Calculated properties

PW6B95-D3(BJ)//ωB97X-D3(BJ) run on gas-phase oxidative addition IrCp(CO) + GeH4 → IrH(GeH3)Cp(CO) (remark: the same calculation in ωB97M-V missed its lab check on transition metals' reaction enthalpies; strong spin-orbit coupling is left out) finished: ΔH of reaction at 298 K = -281.4 kJ/mol
RPBE on rescaled r2SCAN geometries run on Ti (P63/mmc), free-standing 0.93 nm thick (0001) film, 4 atomic layers, 300 K, current along [11-20] (remark: not checked against measurements; the relaxation wasn't fully converged; functionals differ widely on its moments) finished: ballistic conductance per unit width = 9.53 G₀/nm, ballistic conductance per unit cross-sectional area = 0.788 ×10¹⁵ S/m², specific ballistic conductance (G/A) divided by its bulk value = 1.27, ratio of electrical conductivity to that of the bulk for a common constant relaxation time = 0.960, percentage of ballistic conductance carried by majority-spin electrons = 49 %